## 4H-SiC, W_C, 4H, hexagonal C site, q=+3, 1 unpaired e⁻, W in a vacancy–interstitial-like position, 1·10²⁰ defects per cm³, free-carrier scattering neglected, orientation average
r²SCAN + T-matrix and Boltzmann transport results
remark: this method missed its lab check on dopants that give free carriers; the defect's scattering is probably a little low; leaves out scattering by the defect's spin or reorientation
300 K lattice thermal conductivity with phonon MFPs boundary-limited to 20 nm: 19.3 W/(m·K)
300 K lattice thermal conductivity with phonon MFPs boundary-limited to 100 nm: 32.2 W/(m·K)
300 K lattice thermal conductivity with phonon MFPs boundary-limited to 1000 nm: 43.0 W/(m·K)

## ZnInGaO4 in R3m, Co on Zn's site, ordered model, charge +1, 4 unpaired electrons, no free-carrier scattering, averaged over directions
r²SCAN + T-matrix and Boltzmann transport results
remark: this method missed its lab check on dopants that give free carriers; the defect's scattering is probably a little low; leaves out scattering by the defect's spin or reorientation; the change in the bonds probably reaches beyond the atoms calculated; the real, disordered material conducts heat much less well
k_L (300 K, defect conc. 1e17 cm⁻³): 24.0 W/(m·K)
lattice thermal conductivity at 300 K for a defect concentration of 1 × 10¹⁸ cm⁻³: 24.0 W/(m·K)
κ_L at 300 K with 1 × 10¹⁹ defects/cm³: 23.8 W/(m·K)
lattice thermal conductivity at 300 K for a defect concentration of 1 × 10²⁰ cm⁻³: 22.4 W/(m·K)
κ_lat(300 K) at a defect concentration of 1×10²¹ cm⁻³: 16.8 W/(m·K)